Task: estimate the DFT-r2SCAN result for rhombohedral Mg2Ni9Ga8 (R-3m).
Answer: electrical resistivity of a square nanowire 8 nm wide at 300 K (r2SCAN) 9.3 μΩ-cm